Computed values

formula, space group, case, functional, ΔE vs. the undeformed cell [meV/atom], mean in-plane stress (negative in compression) [GPa]
HfMoN2, P-3m1, -1% biaxial strain in the (10-10) plane, MACE-MPA-0 (machine-learned potential), 3.346, -4.767